DFT results

EV93 run on GdVO4, (100) film, about 7 Å thick, with Se for the outermost O finished: magnetic moment per atom = 1.2 Bohr magnetons per atom
HSE06 run on (100)-oriented SrPdZnGa2 surface (I-4m2), 4.4 Å slab finished: calculated energy gap = 0.0 eV
HSE06 run on Ba3Ti2S7 (I4/mmm), neutral V_Ba (9-fold site), 24-atom supercell, elemental reference states (remark: doubtful: it includes the strain energy of another functional's geometry) finished: energy of formation = 7.5 eV
HSE06 run on NbMoSi (Pnma) finished: calculated energy gap = 0.0 eV
LDA run on SrYPb6 (Fm-3m), neutral Sr_Pb, 32-atom supercell, elemental reference states (remark: doubtful: it includes the strain energy of another functional's geometry) finished: energy of formation = -0.6 eV
OFR2 run on C40 CrSi2 (P6222), Cd substituting for Si, 1 in 18 (remark: doubtful: it includes the strain energy of another functional's geometry) finished: energy of substitution = 2.9 eV
HSEsol run on Mo2C (P-31m) finished: D(E) averaged from about 0.4 eV below to about 0.4 eV above E_F = 0.487 states/eV per atom
HSE06 run on CaMgTi2O6 (Pmn21) finished: average distance between Mg and its 8 nearest neighbours = 2.344 angstrom
r2SCAN run on Au6AgSn (P-6m2), neutral H_i, 24-site supercell finished: D(E) averaged from about 0.4 eV below to about 0.4 eV above E_F = 0.267 states/eV per atom
HSE06 run on (100)-oriented HfAsP surface (P4/nmm), 3.6 Å slab finished: CBM depth below vacuum = 4.5 eV
HSE06 run on RuIn3 (P42/mnm), (100) surface, 14.0 Å film (remark: doubtful: it includes the strain energy of another functional's geometry) finished: surface energy σ = 1.6 J/m2
r2SCAN run on YScO2 (R-3m), (10-10) surface, 10.2 Å film finished: average distance from each atom to its closest neighbor = 2.053 angstrom, slab thickness between the outermost nuclei = 9.324 angstrom, shortest interatomic distance = 1.895 angstrom
PBEsol run on AgCu2PS4 (Pmn21), Ni_Ag, 1 in every 4 substituted finished: energy of substitution = 0.2 eV
MS-PBEl run on PtTe2 (P-3m1), S_Te, 1 in every 18 substituted finished: D(E) averaged from about 0.4 eV below to about 0.4 eV above E_F = 0.377 states/eV per atom
HSE06 run on chalcopyrite AgAlSe2, Li_Al, 1 in every 8 substituted (remark: doubtful: it includes the strain energy of another functional's geometry) finished: energy of substitution = 2.6 eV
r²SCAN+D3(BJ) run on MgPt2Ga (I4/mmm), Li_Mg, 1 in every 8 substituted finished: D(E) averaged from about 0.4 eV below to about 0.4 eV above E_F = 0.213 states/eV per atom
PBEsol run on (110)-oriented MoRh3Zn2 surface (P4/mmm), 6.0 Å slab finished: D(E) averaged from about 0.2 eV below to about 0.2 eV above E_F = 0.931 states/eV per atom
LDA run on Zr4AlC3 (P63/mmc), neutral Zr_i, 48-atom supercell, elemental reference states (remark: doubtful: it includes the strain energy of another functional's geometry) finished: energy of formation = -0.4 eV
HSE06 run on Sc6Ru5Co (Immm), neutral Sc vacancy (next to 2 Co and 6 Ru), 24-atom cell, from the pure elements (remark: doubtful: it includes the strain energy of another functional's geometry) finished: energy of formation = 5.6 eV
r2SCAN run on KBa3Nb4O12 (P4/mmm), neutral V_Ba (site 3 of 3), 40-site supercell finished: avg. 1NN radial relaxation around the defect (+ outward, − inward) = 0.042 angstrom, maximum host-atom displacement = 0.044 angstrom
r²SCAN+rVV10 run on Cu2MnGaSe4 (I-42m), neutral Ga_Cu, 32-site supercell finished: D(E) averaged from about 0.4 eV below to about 0.4 eV above E_F = 0.298 states/eV per atom, spin polarization near the Fermi level = 55.81 %, total spin moment m_s of the cell = 18 μ_B, maximum local spin moment = 4.306 μ_B
r²SCAN+SOC run on (010)-oriented YMoN3 surface (Ama2), 14.4 Å slab finished: ionization potential (IP) = 4.8 eV
LDA run on (100)-oriented Cs2HgClBr3 surface (Immm), 10.9 Å slab (remark: doubtful: it includes the strain energy of another functional's geometry) finished: surface energy σ = 0.2 J/m2
EAM (force field) run on Pt8AgAu (P2/m) finished: transverse acoustic velocity v_T in polycrystalline form = 1.581 km s⁻¹, Debye temperature derived from elastic moduli = 214.4 K
HSE06 run on (11-20)-oriented RbMgRhCl6 surface (P312), 9.4 Å slab finished: average distance from each atom to its closest neighbor = 2.410 angstrom, slab thickness between the outermost nuclei = 9.140 angstrom, shortest interatomic distance = 2.227 angstrom
r²SCAN+D3(BJ) run on AtBr2Cl (Cmc21) (remark: doubtful: it relaxed to a cell whose proportions differ from the given one's by over 8%) finished: direction-averaged optical dielectric constant = 5.414, static refractive index n(0) averaged over directions = 2.327
r2SCAN run on (110)-oriented K2Pd2CoS4 surface (Fmmm), 5.3 Å slab finished: CBM depth below vacuum = 3.0 eV
GAM run on ZrAgAl, film, in (001) orientation,, ~11 Å thick, indexed on the ordered crystal's axes, outermost Ag replaced by Cu finished: work function φ = 3.7 eV
PBEsol run on ScInCrO6 (Fmm2) finished: onset energy of strong light absorption (abs. coeff. 10/μm) = 2.599 eV, optical reflectance for 589 nm light = 23.66 %, refractive index at 589 nm = 2.894, extinction coefficient at 589 nm = 0.000, refractive index at 193 nm = 2.092, extinction coefficient at 193 nm = 1.199
HISS run on (100)-oriented CeCu2Si2 surface (I4/mmm), 6.0 Å slab (remark: doubtful: it includes the strain energy of another functional's geometry) finished: surface energy σ = 1.8 J/m2
r2SCAN run on SnCo3Ge2 (P6/mmm) finished: D(E) averaged from about 0.4 eV below to about 0.4 eV above E_F = 0.427 states/eV per atom
r²SCAN+rVV10 run on Ba2RhNi (R3m), neutral V_Ni, 28-site supercell finished: D(E) averaged from about 0.4 eV below to about 0.4 eV above E_F = 0.847 states/eV per atom, spin polarization near the Fermi level = -6.53 %, total spin moment m_s of the cell = 4.978 μ_B, maximum local spin moment = 0.157 μ_B